Calculated properties

YNbN2 (P63/mmc) | r2SCAN | mean phonon frequency: 373 1/cm | first-moment Debye temperature: 715 K | width of the largest phonon bandgap: 165 1/cm | E$_{ZPE}$: 69.3 meV atom⁻¹ | c$_{v}$ at 298 K: 0.358 kJ/(kg K)
vacancy-ordered double perovskite Cs2PtBr6 (Fm-3m) | r2SCAN+rVV10 | mean phonon frequency ⟨ω⟩ for Cs atoms: 59 1/cm | mean phonon frequency ⟨ω⟩ for Pt atoms: 148 1/cm | mean phonon frequency ⟨ω⟩ for Br atoms: 114 1/cm
SiTa$_{2}$V$_{3}$ (P6$_{3}$/mmc) | r2SCAN | mean phonon frequency ⟨ω⟩ for Ta atoms: 122 1/cm | mean phonon frequency ⟨ω⟩ for V atoms: 235 1/cm | mean phonon frequency ⟨ω⟩ for Si atoms: 297 1/cm
Cs$_{2}$H$_{4}$Zn (Pnma) | r2SCAN | mean phonon frequency ⟨ω⟩ for Cs atoms: 54 1/cm | mean phonon frequency ⟨ω⟩ for Zn atoms: 124 1/cm | mean phonon frequency ⟨ω⟩ for H atoms: 854 1/cm
AgCuGaF6 (C2/c) | r2SCAN | mean phonon frequency ⟨ω⟩ for Ag atoms: 83 1/cm | mean phonon frequency ⟨ω⟩ for Cu atoms: 205 1/cm | mean phonon frequency ⟨ω⟩ for Ga atoms: 248 1/cm | mean phonon frequency ⟨ω⟩ for F atoms: 297 1/cm
AlF$_{6}$GaV (P312) | r2SCAN+U | mean phonon frequency ⟨ω⟩ for Ga atoms: 67 1/cm | mean phonon frequency ⟨ω⟩ for Al atoms: 450 1/cm | mean phonon frequency ⟨ω⟩ for V atoms: 255 1/cm | mean phonon frequency ⟨ω⟩ for F atoms: 310 1/cm
CrS$_{4}$TiZn (Imma) | r2SCAN | mean phonon frequency: 235 1/cm | first-moment Debye temperature: 452 K | width of the largest phonon bandgap: 17 1/cm | E$_{ZPE}$: 43.8 meV atom⁻¹ | c$_{v}$ at 298 K: 0.528 kJ/(kg K)
Ga$_{2}$SnTe (I$\bar{4}$2d) | r2SCAN+rVV10 | mean phonon frequency ⟨ω⟩ for Ga atoms: 151 1/cm | mean phonon frequency ⟨ω⟩ for Sn atoms: 127 1/cm | mean phonon frequency ⟨ω⟩ for Te atoms: 108 1/cm
NbO$_{5}$P (Pna2$_{1}$) | r2SCAN | mean phonon frequency ⟨ω⟩ for Nb atoms: 261 1/cm | mean phonon frequency ⟨ω⟩ for P atoms: 653 1/cm | mean phonon frequency ⟨ω⟩ for O atoms: 483 1/cm
B$_{2}$GeMgO$_{6}$ (R$\bar{3}$) | r2SCAN | mean phonon frequency ⟨ω⟩ for Mg atoms: 303 1/cm | mean phonon frequency ⟨ω⟩ for Ge atoms: 284 1/cm | mean phonon frequency ⟨ω⟩ for B atoms: 912 1/cm | mean phonon frequency ⟨ω⟩ for O atoms: 561 1/cm
Cl$_{2}$Ni$_{3}$O$_{10}$Se$_{4}$ (C2/m) | r2SCAN+U | mean phonon frequency ⟨ω⟩ for Ni atoms: 197 1/cm | mean phonon frequency ⟨ω⟩ for Se atoms: 250 1/cm | mean phonon frequency ⟨ω⟩ for Cl atoms: 201 1/cm | mean phonon frequency ⟨ω⟩ for O atoms: 429 1/cm
LaO$_{6}$Y$_{3}$ (C2) | r2SCAN | mean phonon frequency ⟨ω⟩ for La atoms: 151 1/cm | mean phonon frequency ⟨ω⟩ for Y atoms: 192 1/cm | mean phonon frequency ⟨ω⟩ for O atoms: 381 1/cm
BeP$_{4}$Si$_{2}$Zn (I$\bar{4}$) | r2SCAN | mean phonon frequency ⟨ω⟩ for Be atoms: 481 1/cm | mean phonon frequency ⟨ω⟩ for Zn atoms: 165 1/cm | mean phonon frequency ⟨ω⟩ for Si atoms: 363 1/cm | mean phonon frequency ⟨ω⟩ for P atoms: 322 1/cm
A15 AlV$_{3}$ | r2SCAN | mean phonon frequency ⟨ω⟩ for V atoms: 192 1/cm | mean phonon frequency ⟨ω⟩ for Al atoms: 309 1/cm
BeCrS$_{7}$Sm$_{3}$ (P6$_{3}$) | r2SCAN | mean phonon frequency ⟨ω⟩ for Sm atoms: 105 1/cm | mean phonon frequency ⟨ω⟩ for Be atoms: 470 1/cm | mean phonon frequency ⟨ω⟩ for Cr atoms: 229 1/cm | mean phonon frequency ⟨ω⟩ for S atoms: 244 1/cm
AlCrS$_{4}$Zn (Imma) | r2SCAN | mean phonon frequency ⟨ω⟩ for Zn atoms: 151 1/cm | mean phonon frequency ⟨ω⟩ for Al atoms: 285 1/cm | mean phonon frequency ⟨ω⟩ for Cr atoms: 242 1/cm | mean phonon frequency ⟨ω⟩ for S atoms: 279 1/cm
half-Heusler GdPtSb | r2SCAN | mean phonon frequency ⟨ω⟩ for Gd atoms: 124 1/cm | mean phonon frequency ⟨ω⟩ for Pt atoms: 86 1/cm | mean phonon frequency ⟨ω⟩ for Sb atoms: 128 1/cm
Mg$_{2}$O$_{6}$TeZn (R3) | r2SCAN | mean phonon frequency ⟨ω⟩ for Mg atoms: 333 1/cm | mean phonon frequency ⟨ω⟩ for Zn atoms: 165 1/cm | mean phonon frequency ⟨ω⟩ for Te atoms: 262 1/cm | mean phonon frequency ⟨ω⟩ for O atoms: 469 1/cm
RuTe2 (Pa-3) | r2SCAN | mean phonon frequency ⟨ω⟩ for Ru atoms: 189 1/cm | mean phonon frequency ⟨ω⟩ for Te atoms: 152 1/cm
A15 Zr3Sn (Pm-3n) | r2SCAN | mean phonon frequency ⟨ω⟩ for Zr atoms: 129 1/cm | mean phonon frequency ⟨ω⟩ for Sn atoms: 120 1/cm
Cl$_{5}$GdNa$_{2}$ (Pnma) | r2SCAN | mean phonon frequency ⟨ω⟩ for Na atoms: 104 1/cm | mean phonon frequency ⟨ω⟩ for Gd atoms: 110 1/cm | mean phonon frequency ⟨ω⟩ for Cl atoms: 155 1/cm
L21 AlCo$_{2}$Fe | r2SCAN | mean phonon frequency ⟨ω⟩ for Co atoms: 228 1/cm | mean phonon frequency ⟨ω⟩ for Fe atoms: 238 1/cm | mean phonon frequency ⟨ω⟩ for Al atoms: 330 1/cm
AuClO (R$\bar{3}$) | r2SCAN | mean phonon frequency ⟨ω⟩ for Au atoms: 145 1/cm | mean phonon frequency ⟨ω⟩ for O atoms: 501 1/cm | mean phonon frequency ⟨ω⟩ for Cl atoms: 184 1/cm
PbS$_{2}$ (I4/mcm) | r2SCAN | mean phonon frequency ⟨ω⟩ for Pb atoms: 52 1/cm | mean phonon frequency ⟨ω⟩ for S atoms: 204 1/cm